{"compound": "ZrS₃(001) (P2₁/m)/ZrSiO₄(110) (I4₁/amd) interface", "method": "r2SCAN+rVV10 with HSE06 band edges", "valence offset (film less substrate) [eV]": 2.58, "conduction offset (film less substrate) [eV]": -1.94}
{"compound": "Pnma YF3(101) on R3m InSe(0001)", "method": "r2SCAN+rVV10 with HSE06 band edges", "valence offset (film less substrate) [eV]": -4.80, "conduction offset (film less substrate) [eV]": 4.39}
{"compound": "AgGaS₂(103) (I-42d)/CuInS₂(103) (I-42d) interface, lattice match 2", "method": "r2SCAN+rVV10", "remark": "not checked against measurements", "valence offset (film less substrate) [eV]": -0.67, "conduction offset (film less substrate) [eV]": 0.55}
{"compound": "CuAlSe₂(103) (I-42d)/CuInSe₂(103) (I-42d) interface", "method": "r2SCAN+rVV10 with HSE06 band edges", "remark": "not checked against measurements", "valence offset (film less substrate) [eV]": -0.29, "conduction offset (film less substrate) [eV]": 1.28}
{"compound": "CdZnTe₂(001) (P-4m2) [zincblende (100)]/Ag₃PO₄(100) (P-43n) interface", "method": "r2SCAN+rVV10 with HSE06 band edges", "valence offset (film less substrate) [eV]": 1.01, "conduction offset (film less substrate) [eV]": 0.77}
{"compound": "Ba₂MgWO₆(100) (Fm-3m)/SrTiN₂(001) (P4/nmm) interface", "method": "r2SCAN+rVV10 with HSE06 band edges", "valence offset (film less substrate) [eV]": -1.74, "conduction offset (film less substrate) [eV]": 0.64}
{"compound": "Ag₂ZnSiO₄(010) (Pc)/CaMg₂N₂(10-11) (P-3m1) interface", "method": "r2SCAN+rVV10 with HSE06 band edges", "valence offset (film less substrate) [eV]": -1.49, "conduction offset (film less substrate) [eV]": -2.62}
{"compound": "GaSe(0001) (P-6m2)/Sr₃Ti₂O₇(001) (I4/mmm) interface", "method": "r2SCAN+rVV10 with HSE06 band edges", "valence offset (film less substrate) [eV]": -0.33, "conduction offset (film less substrate) [eV]": -2.00}
{"compound": "CdSe(110) (F-43m)/K₂S(110) (Fm-3m) interface", "method": "r2SCAN+rVV10 with HSE06 band edges", "valence offset (film less substrate) [eV]": 0.50, "conduction offset (film less substrate) [eV]": -1.47}
{"compound": "MgSiAs₂(110) (I-42d)/AgGaSe₂(110) (I-42d) interface", "method": "r2SCAN+rVV10 with HSE06 band edges", "remark": "not checked against measurements", "valence offset (film less substrate) [eV]": 0.19, "conduction offset (film less substrate) [eV]": 0.55}
{"compound": "InAs(110) (F-43m)/AlInAs₂(100) (P-4m2) [zincblende (110)] interface", "method": "r2SCAN+rVV10 with HSE06 band edges", "remark": "not checked against measurements", "valence offset (film less substrate) [eV]": 0.21, "conduction offset (film less substrate) [eV]": -0.90}
{"compound": "ZnF₂(100) (P4₂/mnm)/HfO₂(001) (P4₂/nmc) interface", "method": "r2SCAN+rVV10 with HSE06 band edges", "valence offset (film less substrate) [eV]": -1.43, "conduction offset (film less substrate) [eV]": -1.58}
{"compound": "PbS(100) (Fm-3m)/InI(010) (Cmcm) interface", "method": "r2SCAN+rVV10 with HSE06 band edges", "valence offset (film less substrate) [eV]": 0.08}
{"compound": "Ba₃In₂O₆(001) (I4/mmm)/HfO₂(111) (Fm-3m) interface", "method": "r2SCAN+rVV10 with HSE06 band edges", "valence offset (film less substrate) [eV]": -0.14, "conduction offset (film less substrate) [eV]": -3.45}
{"compound": "Se(10-10) (P3₁21)/WSe₂(0001) (P6₃/mmc) interface", "method": "r2SCAN+rVV10 with HSE06 band edges", "valence offset (film less substrate) [eV]": -0.25, "conduction offset (film less substrate) [eV]": -0.09}
{"compound": "InAs(110) (F-43m)/InGaSb₂(112) (P-4m2) [zincblende (110)] interface, lattice match 2", "method": "r2SCAN+rVV10 with dielectric-dependent hybrid r2SCAN band edges", "remark": "not checked against measurements", "valence offset (film less substrate) [eV]": -0.67, "conduction offset (film less substrate) [eV]": -0.44}
{"compound": "Pca21 ZrO2(100) on P4/nmm BaHCl(001)", "method": "r2SCAN+rVV10 with HSE06 band edges", "valence offset (film less substrate) [eV]": -1.67, "conduction offset (film less substrate) [eV]": -0.60}
{"compound": "CuAlTe₂(110) (I-42d)/ZnTe(110) (F-43m) interface", "method": "r2SCAN+rVV10", "valence offset (film less substrate) [eV]": 0.39}
{"compound": "Fd-3m C(110) on Cmcm MgTi2O5(001)", "method": "r2SCAN+rVV10 with HSE06 band edges", "valence offset (film less substrate) [eV]": 2.13, "conduction offset (film less substrate) [eV]": 2.98}
{"compound": "Pnma SrGd2O4(001) on P42/mnm SnO2(110)", "method": "r2SCAN+rVV10 with HSE06 band edges", "remark": "4f levels left out", "valence offset (film less substrate) [eV]": 1.79, "conduction offset (film less substrate) [eV]": 4.03}
{"compound": "BaTe₃(001) (P-42₁m)/Cu₂WS₄(001) (I-42m) interface", "method": "r2SCAN+rVV10 with HSE06 band edges", "valence offset (film less substrate) [eV]": 0.12, "conduction offset (film less substrate) [eV]": -0.80}
{"compound": "LaAlO₃(110) (Pm-3m)/MgF₂(110) (P4₂/mnm) interface", "method": "r2SCAN+rVV10 with HSE06 band edges", "valence offset (film less substrate) [eV]": 3.04, "conduction offset (film less substrate) [eV]": -1.72}
{"compound": "CuAlS₂(101) (I-42d)/HfS₂(0001) (P-3m1) interface", "method": "r2SCAN+rVV10 with HSE06 band edges", "valence offset (film less substrate) [eV]": 0.76, "conduction offset (film less substrate) [eV]": 2.05}
{"compound": "P63mc ZnO(11-20) on P4/nmm TmOI(001)", "method": "r2SCAN+rVV10 with HSE06 band edges", "remark": "4f levels left out", "valence offset (film less substrate) [eV]": 0.29, "conduction offset (film less substrate) [eV]": -1.20}
{"compound": "Cmcm MgTi2O5(001) on Fm-3m PbS(111)", "method": "r2SCAN+rVV10 with HSE06 band edges", "valence offset (film less substrate) [eV]": -2.61}
{"compound": "F-43m ZnSe(110) on R32 Ga7Te10(01-12)", "method": "r2SCAN+rVV10 with HSE06 band edges", "valence offset (film less substrate) [eV]": -1.06, "conduction offset (film less substrate) [eV]": -0.21}
{"compound": "R-3 La4Ti3O12(10-14) on Fd-3m Si(100)", "method": "r2SCAN+rVV10 with HSE06 band edges", "valence offset (film less substrate) [eV]": -3.31, "conduction offset (film less substrate) [eV]": 0.07}
{"compound": "Cm ScAl3N4(010) [wurtzite (11-20)] on C2/c Ta2O5(100)", "method": "r2SCAN+rVV10 with HSE06 band edges", "valence offset (film less substrate) [eV]": 0.65, "conduction offset (film less substrate) [eV]": 1.00}
{"compound": "NbO₂(100) (I4₁/a)/InN(10-10) (P6₃mc) interface", "method": "r2SCAN+rVV10 with HSE06 band edges", "valence offset (film less substrate) [eV]": 0.37, "conduction offset (film less substrate) [eV]": 1.20}
{"compound": "InSb(110) (F-43m)/CdZnTe₂(100) (P-4m2) [zincblende (110)] interface, lattice match 3", "method": "r2SCAN+rVV10 with dielectric-dependent hybrid r2SCAN band edges", "remark": "this method missed its lab check", "valence offset (film less substrate) [eV]": 0.91, "conduction offset (film less substrate) [eV]": -0.83}
{"compound": "PbSe(110) (Fm-3m)/CaCN₂(01-12) (R-3m) interface", "method": "r2SCAN+rVV10 with HSE06 band edges", "valence offset (film less substrate) [eV]": 1.25}
{"compound": "GeTe(110) (Fm-3m)/BAs(110) (F-43m) interface", "method": "r2SCAN+rVV10 with HSE06 band edges", "valence offset (film less substrate) [eV]": 0.22, "conduction offset (film less substrate) [eV]": -1.26}